DFT results

HSE06 run on B-type O3Sc2, V_Sc⁰ (site 1 of 3), 30 atoms per supercell finished: theoretical largest E_g near the Fermi energy = 2.964 eV, theoretical ε(lowest unoccupied) − ε(highest occupied) = 1.524 eV, M_tot per cell = 3 Bohr magnetons, highest spin magnetic moment among all atomic sites = 0.787 Bohr magnetons [expt.: undoped O3Sc2 (Ia-3): band gap 6.0 eV (approximate)]
HSE06 run on 1T-HfS2, 2D form, 1-layer slab finished: CBM depth below vacuum = 4.90 eV
PBEsol run on BaHfSe6, 2D form (remark: doubtful) finished: mean density of states in a window of roughly ±0.4 eV centred on E_F = 0.352 states/eV per atom
HSE06@PBE run on InPS4 (space group C2), As_S (site 1 of 2), biaxial ε_∥ = +0.75% on (100), 12.5% As finished: theoretical ε(lowest unoccupied) − ε(highest occupied) = 1.377 eV, M_tot per cell = 1 Bohr magnetons, highest spin magnetic moment among all atomic sites = 0.286 Bohr magnetons
PBE run on BaPPt (space group P2_13), C_i⁰, 24-site supercell, all Δμ = 0 relative to the elemental phases finished: formation enthalpy = 2.55 eV
PBE+D3(BJ) run on ordered Hf0.5Zr0.5Br4 (space group P2) finished: a-axis lattice constant = 6.528 Å, b lattice parameter = 7.810 Å, cell parameter along the c axis = 6.685 Å
PET-MAD-S 1.6 (machine-learned potential) run on GaInS3(10-10) (space group R32), 3.7 Å thick finished: surface energy γ = 0.07 J/m^2
r²SCAN run on α-Si3Ta5 (space group I4/mcm) finished: mean density of states in a window of roughly ±0.4 eV centred on E_F = 0.330 states/eV per atom